Simulation summary

r2SCAN run on amorphous InGaZnO4 of low density (5.24 g/cm³), Zn atom (bonded to 4 O; 3.53 Å from the defect) at an O vacancy holding two H (charge 0; as two H on metals; the missing O was bonded to 2 In and 2 Zn; nearest metals In at 1.9 Å, In at 2.2 Å, Zn at 2.3 Å, Zn at 2.3 Å and Ga at 3.4 Å) (remark: such values missed their lab check; a learned potential made the glass) finished: nuclear quadrupole coupling constant C_Q of ⁶⁷Zn = -37.9 MHz, EFG tensor asymmetry = 0.36